Computed values

Mg4PtPdGe2 [P-6m2], (11-20) surface, 6.6 Å film by DFT-r2SCAN -> density of states within about 0.2 eV of the Fermi energy 0.422 states/eV per atom
In3Mg4 [No. 176], (0001) facet, 10.6 Å slab by DFT-HSE06 (remark: doubtful) -> density of states within about 0.2 eV of the Fermi energy 0.259 states/eV per atom
BaIrIn2 [Cmcm], (110) surface, 4.1 Å film by DFT-HSE06 -> density of states within about 0.2 eV of the Fermi energy 0.378 states/eV per atom
alpha-FeSi2, (110) facet, 9.5 Å slab by DFT-PBEsol -> density of states within about 0.2 eV of the Fermi energy 0.531 states/eV per atom
Zn2CuTa [No. 99], (110) facet, 4.0 Å slab by DFT-HSE06 -> density of states within about 0.2 eV of the Fermi energy 0.370 states/eV per atom
CaGe2P2 [No. 166] by DFT-r2SCAN -> density of states within about 0.2 eV of the Fermi energy 0.062 states/eV per atom
NbV4Mn5 [P4/mmm], (101) surface, 8.5 Å film by DFT-PBEsol -> density of states within about 0.2 eV of the Fermi energy 0.891 states/eV per atom
SnPd2La2 [No. 127], (100) facet, 11.7 Å slab by DFT-HSE06 -> density of states within about 0.2 eV of the Fermi energy 0.435 states/eV per atom